Calculations on AlCl-covered Al/Ru-terminated RuAl(110) (A = 1.01 nm²) with r²SCAN+rVV10//rev-vdW-DF2 (remark: not checked against measurements; the slab's lower magnetic state isn't used) yield a mean adsorption energy per adsorbate (negative if bound) (1.0 per nm²) of -3.54 eV, a mean adsorption energy per adsorbate (negative if bound) (7.9 per nm²) of -4.03 eV, a mean adsorption energy per adsorbate (negative if bound) (8.9 per nm²) of -3.91 eV, a mean adsorption energy per adsorbate (negative if bound) (9.9 per nm²) of -3.78 eV, a mean adsorption energy per adsorbate (negative if bound) (10.9 per nm²) of -3.51 eV and a mean adsorption energy per adsorbate (negative if bound) (11.8 per nm²) of -3.27 eV.

With r²SCAN+rVV10//rev-vdW-DF2, we obtain for AlF adlayer on the Rh(100) surface (A = 1.16 nm²) (remark: not checked against measurements) a mean adsorption energy per adsorbate (negative if bound) (0.9 per nm²) of -4.21 eV, a mean adsorption energy per adsorbate (negative if bound) (3.4 per nm²) of -4.58 eV, a mean adsorption energy per adsorbate (negative if bound) (6.9 per nm²) of -4.59 eV, a mean adsorption energy per adsorbate (negative if bound) (8.6 per nm²) of -4.55 eV, a mean adsorption energy per adsorbate (negative if bound) (10.3 per nm²) of -4.54 eV and a mean adsorption energy per adsorbate (negative if bound) (11.2 per nm²) of -4.48 eV.

With RPBE//rev-vdW-DF2, we obtain for an adlayer of tmeda on Al-terminated Ni2Al3(10-11) (1.93 nm² cell, tmeda: tetramethylethylenediamine) (remark: not checked against measurements) a mean adsorption energy per adsorbate (negative if bound) (0.5 per nm²) of -0.25 eV, a mean adsorption energy per adsorbate (negative if bound) (1.0 per nm²) of -0.07 eV, a mean adsorption energy per adsorbate (negative if bound) (1.6 per nm²) of 0.17 eV and a mean adsorption energy per adsorbate (negative if bound) (2.1 per nm²) of 0.12 eV.

Calculations on an adlayer of MoO3 on Mo(321) (1.11 nm² cell) with rev-vdW-DF2 (remark: not checked against measurements; at best metastable in rev-vdW-DF2; lies above a mixture of thinner and denser layers in rev-vdW-DF2) yield a mean adsorption energy per adsorbate (negative if bound) (1.8 per nm²) of -7.32 eV and a mean adsorption energy per adsorbate (negative if bound) (2.7 per nm²) of -7.44 eV.

With r²SCAN+rVV10//rev-vdW-DF2, we obtain for a layer of adsorbed NO on Al-terminated D0₂₃-ZrAl3(110) (A = 1.47 nm²) (remark: not checked against measurements; the surface itself rearranges) a mean adsorption energy per adsorbate (negative if bound) (8.2 per nm²) of -2.59 eV.